First-principles data

With HSE06-D3(BJ)//r²SCAN+rVV10, we obtain for the etch step (*O)2Si(OH)2 + H2O(g) + NH3(g) → (*O)Si(OH)3 + *OH + NH3(g) (H2O breaking the Si-O back bond, with NH3 as the proton's relay) on α-quartz SiO2(0001) with a geminal silanol density of 9.7 nm⁻² (A_cell = 1.44 nm²) (remark: r2SCAN+rVV10 missed its lab check on barriers; a better way to the gas may need less) an overall barrier (largest rise from any state to a later one, desorption included) of 1.71 eV.
With PBEsol on r²SCAN geometries, we obtain for Al_W substitutional defect in amorphous W39Si23N38 (site average) (remark: not checked against measurements; a learned potential made the glass; some hops don't start from their lowest state; sites were chosen for an easy hop of the host's atom) a binding energy to a neighbouring W vacancy (positive if they attract) of -0.05 eV, a barrier to hop into a neighbouring W vacancy of 0.45 eV and an activation energy of the vacancy hop relative to W's own (barrier difference less binding) of -0.93 eV.
Calculations on an In atom (with a share of the trapped electrons; neighbours O at 2.14, 2.19 and 2.25 Å; nearest metal In at 2.97 Å; 1.51 Å from the defect) at an O vacancy (charge 0; the missing O was bonded to 3 In and 1 Ga; nearest metals In at 1.5 Å, In at 2.1 Å, Ga at 2.5 Å, In at 2.8 Å and Ga at 3.5 Å) in amorphous InGaZnO4 with r²SCAN (remark: such values missed their lab check, which had only other elements; a learned potential made the glass) yield a quadrupole coupling C_Q of ¹¹⁵In of -298 MHz and a field-gradient asymmetry η of 0.51.
Calculations on the reaction SnH4(g) → SnH3* + H* (dissociative adsorption) at the two atoms of one dimer (bare Si and bare Si) on 2×1-reconstructed clean Si(001) (in-plane supercell area 2.36 nm²) with rev-vdW-DF2//r²SCAN+rVV10 (remark: not checked against measurements) yield an adsorption energy before reaction (negative if bound) of -0.60 eV and a reaction energy (from the separated reactants to the product) of -2.36 eV.